Computed values

With r²SCAN0, we obtain for KMgP (P4/nmm) a computed band gap of 3.63 eV. Calculations on WTiSiGe (Pmm2) with PBEsol yield a computed band gap of 0.00 eV. With HSEsol, we obtain for perovskite gadolinium scandate (ε_biax = +3% in the (001) plane) a computed band gap of 5.89 eV. Calculations on Ge2BiSc3Te8 (Pm) with r2SCAN yield a computed band gap of 0.18 eV.